| Formula | System | Functional | Remark | Electron capture barrier E_b (classical, CCD, initial charge state q = +1) [eV] | Activation barrier for capture of an electron at charge +1, Marcus model [eV] |
|---|---|---|---|---|---|
| m-hafnia | N interstitial defect, N↑ − N↓ equivalent to 0 μB at q = +1 and 1 μB at q = 0, higher-lying local minimum at q = 0 | HISS | depends on the cell's size; the carrier changes its orbital on the way; from an extrapolated curve; such barriers missed their lab check, and real ones can be far lower | 0.11 | 0.13 |